DFT results

formula & symmetry & system & functional & distance from the B atom to its nearest neighbour, P (charge 0) [Å] & displacement of the B atom from the lattice site (charge 0) [Å] \\
\hline
GaAl3P4 & P-43m & B on Al's site, an ordered alloy & DD-RSH-CAM & 2.06 & 0.01 \\